## Mg₄TaNbN₆ (space group Cm, No. 8), at 10 GPa
r2SCAN meta-GGA results
longest distance from Nb to its first shell of neighbours: 2.140 Å
change in volume: -12.23 %

## NbRh₅ (space group Cmmm, No. 65), -2.4% biaxial strain in the (001) plane
r2SCAN meta-GGA results
longest distance from Nb to its first shell of neighbours: 2.735 Å
strain normal to the (001) plane: 2.282 %

## Nb₂Pd₃ (space group Immm, No. 71)
r2SCAN meta-GGA results
longest distance from Nb to its first shell of neighbours: 3.008 Å

## TaNb3As2P2 (space group Cm), -2.4% biaxial strain in the (001) plane
r2SCAN meta-GGA results
longest distance from Nb to its first shell of neighbours: 2.640 Å
strain normal to the (001) plane: 2.152 %

## aluminum niobate (space group Cmmm, No. 65), +1.5% uniaxial strain along [100]
HSE06 hybrid DFT results
longest distance from Nb to its first shell of neighbours: 1.977 Å
mean transverse strain: -0.121 %

## Ta4ZrNbW2Co4 (space group Amm2)
r2SCAN meta-GGA results
longest distance from Nb to its first shell of neighbours: 3.242 Å

## Mg₃Nb₂O₈ (space group C2/m, No. 12), -4.5% uniaxial strain along [001]
HSE06 hybrid DFT results
longest distance from Nb to its first shell of neighbours: 1.908 Å
mean transverse strain: 1.139 %

## Nb₆Cr (space group C2/m, No. 12), -1% uniaxial strain along [100]
r2SCAN meta-GGA results
longest distance from Nb to its first shell of neighbours: 3.388 Å
mean transverse strain: 0.437 %

## NbPt₂ (space group Immm, No. 71), +3% uniaxial strain along [010]
r2SCAN meta-GGA results
longest distance from Nb to its first shell of neighbours: 2.838 Å
mean transverse strain: -1.090 %

## Ba₂Ga₂TaNbO₁₀ (space group P1̄, No. 2), -1.2% biaxial strain in the (001) plane
r2SCAN meta-GGA results
longest distance from Nb to its first shell of neighbours: 2.019 Å
strain normal to the (001) plane: 0.594 %

## Hf₂NbV₅S₁₂ (space group P1, No. 1)
HSE06 hybrid DFT results
longest distance from Nb to its first shell of neighbours: 2.893 Å

## TaNbPt₂S₆Se₂ (space group Cm, No. 8), -4.5% biaxial strain in the (001) plane
rVV10 results
longest distance from Nb to its first shell of neighbours: 3.069 Å
strain normal to the (001) plane: 3.086 %